Computed values

| Compound | Space group | Theory | Remark | Mixing energy relative to RuO2 and WO2 in the P42/mnm structure [meV/atom] |
|---|---|---|---|---|
| orthorhombic Ru3WO8 | Immm | SG4 | doubtful: the cell and its end members may not have kept one structure | -54.65 |